Simulation summary

Q: What does r²SCAN, from the optical spectrum give for Lu2NiSn6 (Cmmm)?
A: The plasma energy of the free electrons is 4.78 eV.

Q: What does r²SCAN, from the optical spectrum give for HfNiP (Pnma)?
A: The plasma energy of the free electrons is 2.76 eV.